Calculated properties

## Au3SeBr in R3m
r2SCAN+rVV10 results
total magnetic moment per atom: 0.00 μ_B/atom

## HfNi4P2 in P42/mnm
r2SCAN meta-GGA results
total magnetic moment per atom: 0.00 μ_B/atom

## ilmenite-type NiMnO3 in #148
r2SCAN+U+rVV10 results
total magnetic moment per atom: 0.20 μ_B/atom
expt.: saturation moment per atom = 0.14 μB (ilmenite, approximate, per formula unit)

## ScTiSi2 in #11
r2SCAN meta-GGA results
total magnetic moment per atom: 0.00 μ_B/atom

## MgZn2Se3 in #119
r2SCAN meta-GGA results
total magnetic moment per atom: 0.00 μ_B/atom

## LaRh4B4 in P42/n
DFT (PBE) results
total magnetic moment per atom: 0.00 μ_B/atom

## VHPO4 in #63
r2SCAN+U results
total magnetic moment per atom: 0.00 μ_B/atom

## TaVC2 in #166
r2SCAN meta-GGA results
total magnetic moment per atom: 0.00 μ_B/atom

## CsScMgSb2 in #119
r2SCAN meta-GGA results
total magnetic moment per atom: 0.00 μ_B/atom

## Bi8Te9 in #166
r2SCAN+rVV10 results
total magnetic moment per atom: 0.00 μ_B/atom

## Li2Ge2Se5 in #5
r2SCAN meta-GGA results
total magnetic moment per atom: 0.00 μ_B/atom

## MgFeRh2 in Fm-3m
r2SCAN meta-GGA results
total magnetic moment per atom: 1.10 μ_B/atom